Calculated properties

ordered Ga0.75Al0.25Sb in Amm2, #38, +1.2% [001] uniaxial strain
functional: SOGGA
frequency of the lowest Γ-point optical mode (negative values denote imaginary frequencies): 39.05 cm-1

MgScZnNi in F-43m
functional: HISS
frequency of the lowest Γ-point optical mode (negative values denote imaginary frequencies): 87.62 cm-1

B5N2P2As in I-4m2, #119, -2% [001] uniaxial strain
functional: DFT (PBEsol)
frequency of the lowest Γ-point optical mode (negative values denote imaginary frequencies): 170.3 cm-1

ordered Cs2Te0.5Se0.5 in P4/mmm, #123
functional: vdW-DF-cx
frequency of the lowest Γ-point optical mode (negative values denote imaginary frequencies): 36.54 cm-1